{"compound": "Zn12HgMg3Te16", "space_group": "I-4m2, tetragonal", "method": "HSEsol", "calculated band-gap energy [eV]": 2.10}
{"compound": "GaHgSbTe", "space_group": "R3m, rhombohedral", "method": "HSE06+D3", "calculated band-gap energy [eV]": 0.43}
{"compound": "ordered Hf0.5Zr0.5Rh", "space_group": "Fm-3m, cubic", "method": "r²SCAN", "calculated band-gap energy [eV]": 0.00}
{"compound": "BaZn2O3", "space_group": "Cmc21", "method": "HSE", "calculated band-gap energy [eV]": 3.55}